DFT results

Compound & Space group & System & Functional & Result & observed \\
\hline
AsS (arsenic(II) sulfide) & P6$_3$/mmc & at 4.5 GPa & r²SCAN+D3(BJ) & crystal density 5.096 g/cm^3; nearest-neighbor distance averaged over all atoms 2.631 angstrom; shortest distance between arsenic and a neighbouring atom 2.631 angstrom & AsS (realgar, P21/c) at ambient pressure: density 3.56 g/cm³ (298 K) \\
Ti$_3$Co$_2$Cu$_3$ & P$\bar{6}$2m & - & DFT (r2SCAN) & length of lattice vector a 6.547 angstrom; lattice constant c 2.854 angstrom; crystal density 7.086 g/cm^3; nearest-neighbor distance averaged over all atoms 2.463 angstrom & - \\